First-principles data

| compound | system | functional | remark | lower-limit uptake-rate ratio of hydrogen-passivated silicon to SiO<sub>2</sub> at 150 °C (log10 scale) | lower-limit uptake-rate ratio of hydrogen-passivated silicon to SiO<sub>2</sub> at 250 °C (log10 scale) | lower-limit uptake-rate ratio of hydrogen-passivated silicon to SiO<sub>2</sub> at 350 °C (log10 scale) | upper bound on log10 of the ratio of the uptake rate on H-terminated Si to that on SiO<sub>2</sub> at 150 °C | upper bound on log10 of the ratio of the uptake rate on H-terminated Si to that on SiO<sub>2</sub> at 250 °C | upper bound on log10 of the ratio of the uptake rate on H-terminated Si to that on SiO<sub>2</sub> at 350 °C |
|---|---|---|---|---|---|---|---|---|---|
| Si(100)-(2×1), with one H on each dimer atom versus amorphous SiO2 with 4.1 OH per nm² | initial uptake of RuO4 with no inhibitor, precursor at 10 Pa | transition-state theory on r2SCAN+rVV10 (no better than guessing on published processes) | this method missed its lab check on sticking probabilities; first steps on ideal surfaces, not a film's selectivity; one patch of a glass that a learned potential made; the limits are for a further step that takes 1 s or no time; the slab has a lower form; this approach missed its lab check on selectivity; uptake on H-terminated Si may be too high | 11.3 | 10.0 | 9.1 | 23.4 | 22.0 | 21.1 |